With r2SCAN, we obtain for the recoil ejection of ZrF from the surface of monoclinic ZrO₂ (1̄11) slab, initially bare and then modified by exchanging O for 2 F (10.5 per nm²) (Zr at z_top − 4.33 Å (z_top = highest atom), ZrF kicked as one unit along the outward normal with its shared ligands, bonded to the surface via 3 Zr-O, 4 Zr-F and 1 F-Zr, A = 1.33 nm², T = 0 K) an avg. Bader charge (bonded F neighbors, pre-kick) of -0.78 e, an avg. Bader charge (bonded O neighbors, pre-kick) of -1.31 e and an avg. Bader charge (bonded Zr neighbors, pre-kick) of 2.80 e.